DFT results

We ran r2SCAN+rVV10 on a shorted capacitor of polar (Pca21) Hf0.5Zr0.5O2 (001) between RuAl(110) electrodes (8 cation planes thick, ordered alloy, CsCl-type RuAl strained to fit the film, abrupt single-domain model, polarization counted from cubic fluorite, with 1/2 O added for each outermost cation at its top interface, polarized away from the top interface) (remark: not checked against measurements) and found that its zero-field out-of-plane polarisation of the structure at the film centre, referenced to the cubic fluorite phase is 54.6 μC/cm2, its D-field in the middle of the film is 54.7 μC/cm2, its out-of-plane lattice strain in the center of the film relative to bulk under the same in-plane strain is -0.1 % and its bulk-averaged out-of-plane polar cation–anion offset Δz$_{bulk}$ is 0.29 Å.